Computed values

compound	system	theory	remark	Ga 1s binding energy shift in the initial-state approximation, relative to the Ga mean in the pristine film [eV]	change in the atom's initial-state Ga 1s binding energy on introducing the defect [eV]
amorphous In-Ga-O with In:Ga = 1:5	Ga atom (bonded to 4 O; 1.62 Å from the defect) at an O vacancy with one H 3.2 Å away (charge -1; as H on metal; the missing O was bonded to 3 Ga; the metals nearest to the vacant site are Ga at 1.6 Å, In at 1.8 Å, Ga at 2.1 Å, Ga at 3.1 Å and Ga at 3.4 Å)	r²SCAN	not checked against measurements; a learned potential made the glass; metals trap two of the electrons, and in HSE06 such forms are almost never as stable as charge +1; without the cell's charged background, about 0.2 eV higher per unit of positive charge; with the core hole its sign may differ	-0.08	0.02
amorphous Ga-Zn-O with Ga:Zn = 5:1	Ga atom (bonded to 4 O; 3.85 Å from the defect) at an O vacancy holding one H (charge +1; as H on metal; the missing O was bonded to 2 Ga and 1 Zn; nearest metals Ga at 2.0 Å, Ga at 2.0 Å, Zn at 2.6 Å, Ga at 3.1 Å and Ga at 3.3 Å)	r²SCAN	not checked against measurements; a learned potential made the glass; without the cell's charged background, about 0.2 eV higher per unit of positive charge; with the core hole its sign may differ	0.16	-0.01
amorphous Ga2O3	Ga atom (neighbours O at 1.85, 1.87 and 1.87 Å; H at 1.60 Å; nearest metal Ga at 3.08 Å; 1.6 Å from the defect) at an O vacancy holding two H (charge 0; as two H on metals; the missing O was bonded to 3 Ga; nearest metals Ga at 1.7 Å, Ga at 2.1 Å, Ga at 2.9 Å, Ga at 3.2 Å and Ga at 3.5 Å)	r²SCAN	not checked against measurements; a learned potential made the glass; with the core hole its sign may differ	0.60	0.34
a-InGaZnO (In:Ga:Zn = 3:2:1)	Ga atom (bonded to 4 O; 3.41 Å from the defect) at interstitial H (charge +1; as a hydroxyl; nearest metals Ga at 2.4 Å, In at 2.6 Å, Ga at 2.7 Å, Ga at 2.7 Å and In at 3.2 Å)	r²SCAN	not checked against measurements; a learned potential made the glass; without the cell's charged background, about 0.2 eV higher per unit of positive charge; with the core hole its sign may differ	0.32	0.06